The (W_Hf + Hᵢ) complex in monoclinic HfO₂ (spin-polarized, total moment 1 μB at charge state +2 and 2 μB at charge state +1, not the lowest-energy structure but a metastable one at charge state +1) was studied in HISS (remark: the pair isn't bound at some charges; this method missed its lab check), where its E(+2/+1) - E_VBM equals 3.70 eV and its E_CBM - E(+2/+1) equals 2.88 eV.